DFT results

| formula | system | functional | remark | result |
|---|---|---|---|---|
| amorphous InGaZnO₄ cooled from the melt at 270 K/ps | O atom (bonded to 2 In, 1 Ga and 1 Zn; to 2 In and 1 Zn without the defect; 2.43 Å from the defect) at interstitial H (charge -1; as H on metal; nearest metals Zn at 1.7 Å, In at 2.0 Å, Zn at 2.1 Å, Ga at 2.7 Å and Ga at 3.4 Å) | r2SCAN | such values missed their lab check; a learned potential made the glass; usually not the lowest form at this charge | electric quadrupole coupling constant C_Q of the O-17 nucleus -0.97 MHz; electric-field-gradient (EFG) asymmetry η 0.82 |
| amorphous In-Zn oxide (In:Zn = 2:1) | O atom (bonded to 3 In at 2.13 to 2.16 Å), defect-free, quenched sample 2 | LAK on r2SCAN geometries | such values missed their lab check; a learned potential made the glass | electric quadrupole coupling constant C_Q of the O-17 nucleus 4.66 MHz |
| amorphous In-Ga oxide (In:Ga = 1:1) | O atom (bonded to 2 In and 2 Ga at 1.83 to 2.47 Å), defect-free, quenched sample 1 | HSE06 on r2SCAN geometries | such values missed their lab check; a learned potential made the glass | electric quadrupole coupling constant C_Q of the O-17 nucleus 4.17 MHz |
| In-Ga-Zn oxide (amorphous, 1:1:4 metal atomic ratio) | O atom (bonded to 1 In, 1 Ga and 2 Zn; 3.47 Å from the defect) at an O vacancy holding one H (charge -1; as H on metal; the missing O was bonded to 4 Zn; nearest metals Zn at 1.5 Å, Zn at 1.7 Å, In at 2.1 Å, Zn at 2.7 Å and Zn at 3.3 Å) | HSE06 on r2SCAN geometries | such values missed their lab check; a learned potential made the glass; it may ionize in a larger cell; metals trap two of the electrons, and in HSE06 such forms are almost never as stable as charge +1 | electric quadrupole coupling constant C_Q of the O-17 nucleus 2.56 MHz |